Compound	Space group	System	Functional	Remark	Initial-state shift in N 1s core-electron binding energy (ΔCEBE) from its perfect-crystal value, for a single atom 2.0 Å from the defect center [eV]	Initial-state shift in N 1s core-electron binding energy (ΔCEBE) from its perfect-crystal value, for a single atom 2.1 Å from the defect center [eV]	Initial-state shift in N 1s core-electron binding energy (ΔCEBE) from its perfect-crystal value, for a single atom 2.2 Å from the defect center [eV]	Initial-state shift in N 1s core-electron binding energy (ΔCEBE) from its perfect-crystal value, for a single atom 2.9 Å from the defect center [eV]	Initial-state shift in N 1s core-electron binding energy (ΔCEBE) from its perfect-crystal value, for a single atom 3.4 Å from the defect center [eV]	Initial-state shift in N 1s core-electron binding energy (ΔCEBE) from its perfect-crystal value, for a single atom 3.7 Å from the defect center [eV]
β-silicon nitride	P63/m	Mg-Si pair (Mg_Si–Si_N), charge state -1, at the N site with 3 Si neighbors at 1.73 Å	r2SCAN meta-GGA	such values missed their lab check	-2.22	-2.22	-2.13	1.23	-0.16	-0.52